Computed values

Co at the grain boundary of a Σ7 (321)[-111] symmetric tilt bicrystal of fcc Rh, 1.23 solute atoms per nm²
functional: RPBE
remark: the same calculation in r2SCAN missed its lab check
solute segregation energy from its most stable site in bulk Rh to the most favourable segregation site (negative for exothermic segregation): -0.23 eV